Calculated properties

formula & system & method & remark & result \\
\hline
Si2N2O with an amorphous structure & reaction Si-N + H2O → Si-OH + H-N of one molecule with one Si-N bond, single reaction site picked for a low TS: breaking bond 1.88 Å, first shell of attacked Si 4 N, first shell of leaving N 3 Si, angles to the bond at leaving atom 89° and 156° & r2SCAN+rVV10 & this method missed its lab check on reaction energies; a learned potential made the glass & ΔrG at 25 °C and gas partial pressures of 1 bar each -0.77 eV; ΔrG at 400 °C and gas partial pressures of 1 bar each -0.13 eV; ΔrG at 900 °C and gas partial pressures of 1 bar each 0.70 eV \\
amorphous SiCN:H dielectric whose H atomic fraction is 39% (represented by Si36N22C28H54) & reaction Si-C + HCl → Si-Cl + H-C of one molecule with one Si-C bond, for one representative 1.87 Å Si–C bond, attacked Si coordinated by 1 N and 3 C, leaving C by 2 H and 2 Si, at 105°, 113° and 117° to the breaking bond & r2SCAN+rVV10 & this method missed its lab check on reaction energies; the glass is a bond-switching model & ΔrG at 25 °C and gas partial pressures of 1 bar each 0.51 eV; ΔrG at 400 °C and gas partial pressures of 1 bar each 1.09 eV; ΔrG at 900 °C and gas partial pressures of 1 bar each 1.86 eV \\
PSG with a 1:8 P:Si atomic ratio (modeled as Si32P4O74) & reaction P=O + NH3 → P(NH2)-OH of one molecule with one P=O bond, representative site with d(P=O) = 1.46 Å, nearest-neighbour O at 1.46, 1.55, 1.57 and 1.58 Å from the attacked P, =O atom bound to 1 P & r2SCAN+rVV10 & this method missed its lab check on reaction energies; the glass is a bond-switching model & ΔrG at 25 °C and gas partial pressures of 1 bar each 1.32 eV; ΔrG at 400 °C and gas partial pressures of 1 bar each 1.97 eV; ΔrG at 900 °C and gas partial pressures of 1 bar each 2.79 eV \\
amorphous hydrogenated silicon carbide (a-SiC:H) containing 42 at.% hydrogen (Si40C44H60 model) & reaction Si-H + HF → Si-F + H2 of one molecule with one Si-H bond, cleavage of one typical 1.49 Å bond between the attacked Si (bonded to 2 H, 2 C) and H (bonded to 1 Si) & r2SCAN+rVV10 & this method missed its lab check on reaction energies; the glass is a bond-switching model & ΔGr (byproduct removed to the gas phase, T = 25 °C, pi = 1 bar for every gas) -1.37 eV; ΔGr (byproduct removed to the gas phase, T = 400 °C, pi = 1 bar for every gas) -1.29 eV; ΔGr (byproduct removed to the gas phase, T = 900 °C, pi = 1 bar for every gas) -1.20 eV \\
porous organosilicate glass (SiCOH) with two methyl groups to three Si (modelled as Si27C18O45H54) & reaction Si-O + HCl → Si-Cl + H-O of one molecule with one Si-O bond, at one 1.64 Å bond picked for a low transition state, with the attacked Si bonded to 3 O and 1 C, and the leaving O to 2 Si at an angle of 133° to the bond & r2SCAN+rVV10 & this method missed its lab check on reaction energies; the glass is a bond-switching model & ΔrG at 25 °C and gas partial pressures of 1 bar each 0.58 eV; ΔrG at 400 °C and gas partial pressures of 1 bar each 1.12 eV; ΔrG at 900 °C and gas partial pressures of 1 bar each 1.80 eV \\
amorphous SiBCN with 8% H (modelled as Si28B24N54C8H10) & reaction Si-C + HF → Si-F + H-C of one molecule with one Si-C bond, at one 2.01 Å bond picked as typical, with the attacked Si bonded to 2 N and 2 C, and the leaving C to 4 Si at angles of 91°, 115° and 117° to the bond & r2SCAN+rVV10 & this method missed its lab check on reaction energies; the glass is a bond-switching model; this glass's gap and easiest reactions may be those of defects; the molecule splits at another bond first & ΔrG at 25 °C and gas partial pressures of 1 bar each 0.88 eV; ΔrG at 400 °C and gas partial pressures of 1 bar each 1.51 eV; ΔrG at 900 °C and gas partial pressures of 1 bar each 2.34 eV \\
MgSiO3 with an amorphous structure & reaction Si-O + NH3 → Si-NH2 + H-O of one molecule with one Si-O bond, single site picked for low TS energy, d(Si–O) = 1.65 Å, attacked Si coordination 4 O, leaving O coordination 1 Si + 2 Mg, angles to the bond at that O = 93°, 113° & r2SCAN+rVV10 & this method missed its lab check on reaction energies; a learned potential made the glass; other bonds change too; the search is unsure in glasses with a metal & ΔrG at 25 °C and gas partial pressures of 1 bar each 0.95 eV; ΔrG at 400 °C and gas partial pressures of 1 bar each 1.59 eV; ΔrG at 900 °C and gas partial pressures of 1 bar each 2.39 eV \\